DFT results

With RPBE ΔSCF on r²SCAN+rVV10 geometries, we obtain for an N atom (bonded to H, C and N) of intact adsorbed benzotriazole on bare RuAl(110) (coverage 1.00 per nm²) (remark: not checked against measurements) a core-level N 1s binding-energy shift (relative to N bonded to H, C and N in gaseous benzotriazole, after adding the adsorbate-free surface's work function) of -2.06 eV. Calculations on Li5Sn2 (R-3m) (r2SCAN structure) with HSE06 yield a ballistic conductance per area (across the (0001) plane) of 0.282 ×10¹⁵ S/m², a ballistic conductance per area (across the (10-10) plane) of 0.313 ×10¹⁵ S/m², a ballistic conductance per area (across the (11-20) plane) of 0.306 ×10¹⁵ S/m² and a ballistic conductance per area (across the (10-11) plane) of 0.313 ×10¹⁵ S/m². Calculations on the electron-induced heterolytic cleavage IrOBr₄ → IrOBr₃⁺ + Br⁻ in the gas phase with ωB97M-V//ωB97X-D3(BJ) (remark: not checked against measurements) yield a thermochemical threshold energy at 0 K of 7.19 eV. With r²SCAN with HSE06 band edges, we obtain for interstitial C in zinc-blende GaAs (F-43m) (remark: a lower state may be missing) a zero phonon line (electron capture at charge +1) of 0.92 eV and a relaxation energy (electron capture at charge +1) of 0.76 eV. With r²SCAN+rVV10//rev-vdW-DF2, we obtain for the surface reaction Rh(CO)₃_ads → Rh(CO)₂_ads + CO_ads over Rh(111) (remark: the same calculation in rev-vdW-DF2 missed its lab check; the slab's lower magnetic state isn't used) an activation barrier from the adsorbed reactant of 0.29 eV. Calculations on an O atom (bonded to 4 In; 3.86 Å from the defect) at an O vacancy (charge +2; the missing O was bonded to 1 In, 2 Ga and 1 Zn; nearest metals In at 2.2 Å, Ga at 2.2 Å, Ga at 2.4 Å, Zn at 3.1 Å and Ga at 3.2 Å) in amorphous In-Ga-Zn-O (In:Ga:Zn = 4:2:3) with r2SCAN (remark: not checked against measurements; a learned potential made the glass; the structure isn't a minimum in HSE06; without the cell's charged background, about 0.2 eV higher per unit of positive charge; with the core hole its sign may differ) yield an initial-state O 1s binding-energy shift (relative to its element's mean in the defect-free film) of 0.34 eV and an initial-state O 1s binding-energy shift (relative to the same atom without the defect) of 0.00 eV. With HSE06 on r²SCAN geometries, we obtain for an O atom (bonded to 1 In and 2 Ga; 2.83 Å from the defect) at an O vacancy holding one H (charge +1; as H on metal; the missing O was bonded to 2 In, 1 Ga and 1 Zn; nearest metals Zn at 2.1 Å, Ga at 2.2 Å, In at 2.6 Å, In at 2.7 Å and Ga at 3.3 Å) in amorphous InGaZnO4 of low density (4.75 g/cm³) (remark: such values missed their lab check; a learned potential made the glass) a quadrupole coupling C_Q of ¹⁷O of 3.62 MHz. Calculations on an O atom (bonded to 1 In and 2 Ga at 1.82 to 2.25 Å) in amorphous In-Ga-Zn-O (In:Ga:Zn = 2:2:1) (quenched sample no. 4, free of defects) with r²SCAN with semicore states (remark: such values missed their lab check; a learned potential made the glass) yield a quadrupole coupling C_Q of ¹⁷O of 6.11 MHz. Calculations on the gas-phase dissociative ionization e⁻ + SiCl3(OAc) → SiCl3⁺ + OAc + 2 e⁻ with r²SCAN-D4//ωB97X-D3(BJ) (remark: not checked against measurements) yield a thermochemical threshold energy at 0 K of 12.45 eV. With LAK ΔSCF on r²SCAN geometries, we obtain for a Hf atom (bonded to 6 O at 2.04 to 2.25 Å; 3.1 Å into the amorphous HfO2 from the electrode's outer plane) in a stack of W(110)/amorphous HfO₂/W(110) stack (remark: atoms' shifts narrowly missed their lab check; one small model of the interface; the stack has a lower, rebuilt form; the oxide's binding energies are probably too high) a difference of the Hf 4f binding energy from that of gaseous HfF4 (the solid's counted from the Fermi level, and the gas's from the vacuum level) of -8.60 eV. With RPBE on rescaled rev-vdW-DF2 geometries, we obtain for hafnium substituting for a single nickel atom 0.7 Å beneath the nickel-terminated (100) surface of delta-Ni₂Si (axis convention b < a < c) (remark: the same calculation in rev-vdW-DF2 missed its lab check on pure metals; reference state: a whole plane shifted sideways, so it may depend on the slab's size) a segregation energy (from the like site 3.8 Å deep, negative if this site is favored) of -0.35 eV. Calculations on the reaction [C4H11OSi]* + Hf(NMe2)4 → NMe2* + [C4H11OSi]Hf(NMe2)3* (Hf(NMe2)4 = tetrakis(dimethylamido)hafnium) at a full inhibitor layer of methoxytrimethylsilane (bound by SiMe3(OMe) → SiC4H11O* + ½ H2; 2.7 per nm²) on bare W(110) (1.48 nm² cell) with r²SCAN+rVV10 (remark: an unconfirmed saddle) yield a Bader charge of the reacting W atom at the transition state of 0.03 e, a Bader charge of the reacting O atom at the transition state of -1.41 e, a Bader charge of the reacting Hf atom at the transition state of 2.42 e and a Bader charge of the reacting N atom at the transition state of -1.16 e. Calculations on the reaction GeFI⁺(g) → GeF⁺(g) + I(g) with ωB97M-V//ωB97X-D3(BJ) (remark: not checked against measurements) yield a dissociation energy at 0 K of 0.93 eV. With PBE0-D3(BJ)/SMD//B3LYP-D4, we obtain for H₃O⁺-mediated Si–N hydrolysis in the SiN_x cluster model Si(NH₂)F₂-NHSiH₃ in aqueous acid (3 added explicit waters, c(etchant) = 1 mol/L, along the associative path) (remark: this method missed its lab check; the change with temperature is unreliable; probably overstates the barrier, as another protonated group would leave first; ωB97M-V's Si-N barriers are far below those from measured etch rates) a log10 of the Eyring rate per bond in s⁻¹ (80 °C, 1 mol/L of etchant) of 5.8 and a log10 of the Eyring rate per bond in s⁻¹ (160 °C, 1 mol/L of etchant) of 5.6. Calculations on a surface F atom (bonded to Hf; 0.5 Å below the adsorbate-free surface's top heavy atom) beside intact adsorbed EtOH on fluorinated m-HfO₂(1̄11) at a coverage of 18.3 F atoms nm⁻² (adsorbed at an areal density of 0.76/nm²) with r²SCAN ΔSCF on r²SCAN+rVV10 geometries (remark: its lab check passed, but had no case like this; the surface is metastable, as it has a lower form; a bond of the surface opens) yield a core-level F 1s binding energy (from the vacuum level of the adsorbate-free surface, calibrated to one measured line) of 691.15 eV. With HSE06-D3(BJ), we obtain for the band of the bend of NH bonded to three Al (the higher in wavenumber of 2 such; 2 modes per cell) at the reacting site before the step N-H* + HfCl4 → N-HfCl3* + HCl on AlN(10-10), with one NH2 on each top Al and one H on each top N (0.9 nm² cell) a harmonic wavenumber (intensity-weighted mean) of 1019 cm-1.